r2SCAN run on a-InGaZnO₄ (low density, 5.53 g/cc), O atom (bonded to 2 In and 1 Ga; to 3 In without the defect; 2.16 Å from the defect) at an O vacancy (charge +2; the missing O was bonded to 1 In, 1 Ga and 1 Zn; nearest metals Ga at 1.8 Å, Zn at 1.8 Å, In at 2.2 Å, Zn at 2.8 Å and Zn at 3.3 Å) (remark: such values missed their lab check; a learned potential made the glass) finished: quadrupole coupling C_Q of ¹⁷O = 6.83 MHz, field-gradient asymmetry η = 0.65